Simulation summary

r²SCAN gives a neutral I vacancy (4-fold site) in α-Cs2CdI4 (P21/m) (28-atom cell, from the pure elements) a formation energy of 2.84 eV. SevenNet-0 (machine-learned potential) gives a neutral Sb antisite on the In site (Sb$_{In}$) (next to 4 Au, 3 In and 3 Sn) in Au$_4$In$_4$Sn$_3$Sb (P1, no. 1) (36-atom supercell, referenced to the pure elements) a formation energy of 0.38 eV.